DFT results

Formula; Symmetry; System; Method; Result
SnTe2; R-3m; freestanding sheet, 2 monolayers; LDA; electronic density of states near the Fermi level (within about 0.2 eV) 0.635 states/eV per atom
Yb3Co(100) surface; Pnma; d_slab = 10.7 Å; r²SCAN; "average nearest-neighbor distance 2.742 angstrom; vertical distance between the film's topmost and bottommost nuclei 9.896 angstrom; separation of the closest pair of atoms 2.599 angstrom"
B2 TiRu; Pm-3m; (110) surface, 10.8 Å film; r²SCAN; WF 4.58 eV
HC2N3; Cmc21; -; r²SCAN; average volume per atom 5.8 A^3/atom